Computed values

GFN1-xTB (tight binding) run on monoclinic titanium tin platinum sulfide (TiSnPt2S8) in C2/m, #12 (remark: doubtful: it relaxed to a cell whose proportions differ from the given one's by over 8%) finished: direction-averaged hole mass mh (harmonic mean) = 0.674 m0, VRH shear modulus G = 18.57 GPa, E_Hill = 46.71 GPa
GGA-PBEsol run on monoclinic indium oxide (In2O3) in C2/m, #12, -1% biaxial strain in the (100) plane finished: calculated E_gap = 0.9 eV [experiment: unstrained In2O3 (bixbyite): band gap = 2.9 eV (direct, dipole-forbidden)]